Simulation summary

r2SCAN+rVV10 gives RuO4 adsorbed on a full inhibitor layer of butanal (bound by butanal → C4H7O* + ½ H2; 3.8 per nm²), less one molecule per cell, on Ru (0001), bare (lateral cell area: 1.57 nm²) (remark: not checked against measurements) an E_ads of the molecule (negative = bound) of -4.34 eV. optB88-vdW//r2SCAN+rVV10 predicts that butylsilane adsorbed on amorphous SiO2 with 4.1 OH per nm² (1.45 nm² cell) (remark: not checked against measurements; one patch of a glass that a learned potential made; the slab has a lower form) has an E_ads of the molecule (negative = bound) of -0.94 eV. r2SCAN+rVV10 gives Mo(CO)6 adsorbed on a full inhibitor layer of HCOOH (bound by HCOOH + OH* → CHO2* + H2O; 4.5 per nm²) on amorphous Al₂O₃ with 7.2 OH/nm² (lateral cell area: 1.11 nm²) (remark: not checked against measurements; one patch of a glass that a learned potential made; the slab has a lower form) an E_ads of the molecule (negative = bound) of -0.59 eV. optB88-vdW//r2SCAN+rVV10 predicts that tricarbonyl(trimethylenemethane)ruthenium adsorbed on a full inhibitor layer of butylphosphonic acid (bound by BuPO3H2 + H* → PC4H10O3* + H2; 5.1 per nm²), less one molecule per cell, on Si(100)-2×1:H, with a single H on every dimer atom (lateral cell area: 1.18 nm²) (remark: not checked against measurements) has an E_ads of the molecule (negative = bound) of -0.79 eV.